Simulation summary

At the PET-OMat-S+D3(BJ) (machine-learned potential) level, the neutral v(Li) defect (site 3 of 3) in monoclinic Li₃LuBr₆ (space group C2) (30-atom cell, chemical potentials of the pure elements) shows a formation energy of 3.1 eV. At the HSE06 hybrid DFT level, the neutral Ptᵢ defect in monoclinic SrPt₃P (space group C2/m) (30-atom cell, chemical potentials of the pure elements) (remark: doubtful: it includes the strain energy of another functional's geometry) shows a formation energy of 0.8 eV. According to PET-OMat-S (machine-learned potential), the neutral Hᵢ defect in tetragonal Mn₃Al₄ (space group I4/mmm) (35-atom supercell, Al-rich conditions) has a formation energy of 0.6 eV. According to PET-OMAD-S (machine-learned potential), a neutral Ir-on-Sn antisite (site 2 of 3) in Sr2Ir3AgSn4 (space group P-4m2) (30-atom cell, from the pure elements) has a formation energy of 1.4 eV. According to vdW-DF3-opt1, the neutral Ge(Pt) defect in cubic IrPtGe (space group F4̄3m) (24-atom cell, chemical potentials of the pure elements) (remark: doubtful) has a formation energy of 1.7 eV. According to SevenNet-l3i5 (machine-learned potential), the neutral Oᵢ defect in triclinic Pb₄Sn₃Te₇ (space group P1̄) (28-atom cell, chemical potentials of the pure elements) has a formation energy of -0.9 eV. According to r2SCAN meta-GGA, the neutral v(As) defect in tetragonal In₄NPAs₂ (space group P4̄2m) (32-atom cell, chemical potentials of the pure elements) has a formation energy of 1.8 eV. At the r2SCAN meta-GGA level, a neutral Sr interstitial in SrCaMo2O8 (space group I-4m2) (36-atom cell, from the pure elements) (remark: doubtful) shows a formation energy of -0.5 eV. At the r2SCAN meta-GGA level, the neutral Sc(Y) defect in trigonal YScPd (space group P31m) (27-atom cell, chemical potentials of the pure elements) shows a formation energy of 0.2 eV. According to r2SCAN meta-GGA, the neutral v(Ag) defect (next to 9 Ag and 3 In) in rhombohedral Au₂Ag₂In (space group R3m) (35-atom cell, chemical potentials of the pure elements) has a formation energy of 0.6 eV. At the r2SCAN+rVV10 level, the neutral v(Br) defect (site 3 of 3) in triclinic Li₂TlMnBr₆ (space group P1̄) (30-atom cell, chemical potentials of the pure elements) shows a formation energy of 1.1 eV. At the HSE06 hybrid DFT level, the neutral Ge(Mo) defect in tetragonal MoGeO₄ (space group I4₁md) (24-atom cell, chemical potentials of the pure elements) (remark: doubtful: it includes the strain energy of another functional's geometry) shows a formation energy of 0.9 eV. According to DFT (PBEsol), a neutral La-on-Os antisite in LaOs2B2 (space group Fddd) (30-atom cell, from the pure elements) has a formation energy of 1.9 eV. According to PET-MAD-S 1.6 (machine-learned potential), the neutral Ge(C) defect (site 1 of 3) in monoclinic Ge₈Si₅C₃ (space group Cm) (48-atom cell, chemical potentials of the pure elements) has a formation energy of -1.5 eV. At the r2SCAN meta-GGA level, a neutral Sn-on-C antisite in Ti3SnC (space group Cmcm) (30-atom cell, from the pure elements) shows a formation energy of 6.7 eV. According to r2SCAN meta-GGA, a neutral Si vacancy in MnFeSi2 (space group P4/mmm) (32-atom cell, from the pure elements) (remark: doubtful: the cells may be in different spin or electronic states, so their differences needn't come from the stated change) has a formation energy of 0.8 eV.